Computed values

formula, system, functional, remark, net Rh GPC at 300 °C [atoms/nm²]
"thermal ALD of Rh on Rh(111) from Rh(MeCp)(chd), then HCHO", "doses: 10 Pa for 2 s then 100 Pa for 10 s, with 5 s purges, chd: 1,3-cyclohexadiene", a mean-field microkinetic model on optB88-vdW//rev-vdW-DF2 (worse than guessing on published processes), "this model missed its lab check; the model has no sink for the precursor's carbon, so any that stays limits growth; no growth of Rh, with solid C favoured; that may be false, as this functional puts deposition too far uphill; not yet steady", 0.012